First-principles data

rev-vdW-DF2 predicts that Ti(CH₃NCH₂) on the mixed nitrogen/titanium-terminated TiN (100) surface has a shortest adsorbate-to-substrate Ti–N bond distance of 1.88 Å, a shortest Ti(adsorbate)–Ti(surface) bond length of 2.86 Å, a shortest adsorbate-to-substrate N–Ti bond distance of 2.18 Å, a maximum Ti–C bond distance in the adsorbate of 2.51 Å, a maximum C–H bond distance in the adsorbate of 1.16 Å and a d_Ti–N of the adsorbed species of 2.03 Å.